First-principles data

Task: estimate the r²SCAN result for an O atom (neighbours Ga at 1.88 Å (which has 4 O), Zn at 2.02 Å (4 O), Zn at 2.18 Å (6 O), In at 2.23 Å (5 O); 3.04 Å from the defect) at an O vacancy (charge +1; the missing O was bonded to 2 In and 1 Ga; nearest metals In at 2.0 Å, Ga at 2.0 Å, In at 2.7 Å, Ga at 2.9 Å and Zn at 3.3 Å) in low-density a-InGaZnO$_{4}$ model with ρ = 5.53 g·cm⁻³ (remark: a learned potential made the glass; this form is never the stable one in HSE06).
Answer: s-orbital spin population in the atom's PAW sphere 0.004 electrons and atomic p spin population (PAW sphere) 0.085 electrons

Q: What does HSE06 (relaxed in HSE06) give for one added water molecule (whole or as two hydroxyls) in amorphous Ga-Zn oxide (Ga:Zn = 5:1) (at a site beside a void where it rests at charge 0 as two hydroxyls, with O bonded to Ga at 1.97 Å, Ga at 2.08 Å, Ga at 2.11 Å, and O bonded to Ga at 1.86 Å, Ga at 2.15 Å) (remark: a learned potential made the glass; not checked against measurements, and a related check on crystals missed; one site in one model)?
A: The E(2 OH) − E(intact molecule) is -0.17 eV.

Task: estimate the r2SCAN ΔSCF result for an In atom (with a share of the trapped electrons; neighbours O at 2.12, 2.15, 2.20 and 2.33 Å; nearest metal In at 2.95 Å; 5.94 Å from the defect) at interstitial H (charge -1; as a hydroxyl; nearest metals Zn at 2.2 Å, Zn at 2.4 Å, In at 2.6 Å, In at 2.6 Å and In at 2.7 Å) in amorphous oxide of In and Zn in the atomic ratio 1:1 (remark: not checked against measurements; a learned potential made the glass; metals trap two of the electrons, and in HSE06 such forms are almost never as stable as charge +1; includes a lasting rearrangement of the glass; without the cell's charged background, about 0.2 eV higher per unit of positive charge).
Answer: In 3d core-level shift (CLS) from the mean In binding energy in the pristine film -0.03 eV

Q: What does scalar-relativistic LDA give for a neutral Te atom interacting with a neutral Ir atom in vacuum (lowest electronic state found, classical scattering by the repulsive part of the potential, by centre-of-mass energy) (remark: not checked against measurements)?
A: The diffusion cross section at 100 eV is 5.59 Å², the diffusion cross section at 300 eV is 3.75 Å², the diffusion cross section at 1000 eV is 2.18 Å² and the diffusion cross section at 3000 eV is 1.23 Å².

Task: estimate the r2SCAN ΔSCF on r2SCAN+rVV10 geometries result for a Cl atom (bonded to Mo) of intact adsorbed MoCl5 on clean RuAl(110) surface (coverage 1.00 per nm²) (remark: not checked against measurements; at best metastable, as a reacted form is lower; a charge-transfer final state, so the main line may lie higher).
Answer: Cl 2p3/2 binding energy shift relative to Cl bonded to H in gas-phase HCl (work function of the adsorbate-free surface added) -5.69 eV and final-state contribution to the Cl 2p3/2 core-level shift relative to Cl bonded to H in gas-phase HCl, with the work function of the adsorbate-free surface added -4.03 eV

Q: What does r2SCAN+rVV10 give for a full inhibitor layer of pivalic acid (bound by tBuCOOH → C5H9O2* + ½ H2) on bare Ru(0001) slab (1.57 nm² cell, 3.8 molecules per nm²) (remark: this method missed its lab check on layers' densities and losses)?
A: The average reaction energy per molecule is -1.60 eV and the adsorption reaction energy of the weakest-bound molecule in the layer (negative = exothermic) is -1.24 eV.

Q: What does unimolecular rate theory on r2SCAN-D4//PBE0-D3(BJ) give for gaseous CF2CO (10 Pa in 100 Pa of N2) (remark: the same calculation in ωB97M-V missed its lab check on main-group rates; faster routes may be missing)?
A: The log10 of the upper limit to the total single-step unimolecular decomposition rate in s⁻¹ at 100 °C is 3.1, the log10 of the upper limit to the total single-step unimolecular decomposition rate in s⁻¹ at 200 °C is 4.4, the log10 of the upper limit to the total single-step unimolecular decomposition rate in s⁻¹ at 300 °C is 5.1 and the log10 of the upper limit to the total single-step unimolecular decomposition rate in s⁻¹ at 400 °C is 5.6.

Task: estimate the RPBE + Boltzmann transport with electron-phonon scattering result for MoSi2-type Ti$_{2}$Zn (remark: the same calculation in r2SCAN missed its lab check).
Answer: a-axis phonon-limited resistivity at 295 K 51.1 μΩ·cm, electrical resistivity due to phonon scattering at 295 K, current along c 58.7 μΩ·cm, phonon-limited electrical resistivity at 295 K from the direction-averaged conductivity 53.4 μΩ·cm and EMFP at 295 K (ρλ product / phonon-limited resistivity) 1.99 nm

Q: What does r2SCAN-D4//ωB97X-D3(BJ) give for the gas-phase dissociative ionization e⁻ + Cu(acac)2 → Cu(acac) + acac⁺ (rearranged) + 2 e⁻ (acac: acetylacetonato) (remark: not checked against measurements)?
A: The 0 K thermochemical limit for the reaction is 11.88 eV.

Q: What does RPBE//rev-vdW-DF2 give for the reaction HCO* → CO* + H* on Ir(111)?
A: The activation energy from the adsorbed reactant is 0.36 eV.

Q: What does scalar-relativistic r2SCAN give for a neutral As atom interacting with a neutral Sn atom in vacuum (lowest electronic state found)?
A: The HOMO eigenvalue at an interatomic distance of 0.3 Å is -2.23 eV, the HOMO eigenvalue at an interatomic distance of 0.35 Å is -2.25 eV, the HOMO eigenvalue at an interatomic distance of 0.4 Å is -1.20 eV, the HOMO eigenvalue at an interatomic distance of 0.45 Å is -2.30 eV, the HOMO eigenvalue at an interatomic distance of 0.5 Å is -2.42 eV and the HOMO eigenvalue at an interatomic distance of 0.6 Å is -2.58 eV.

Task: estimate the harmonic transition-state theory on r2SCAN+rVV10//rev-vdW-DF2 result for N$_{2}$* → 2 N* on the Si-terminated (10-12) surface of TaSi$_{2}$ (remark: the same calculation in rev-vdW-DF2 missed its lab check on barriers; the surface itself rearranges).
Answer: log10 of the site-normalized backward rate constant in s⁻¹ at unit coverages, 300 °C -18.0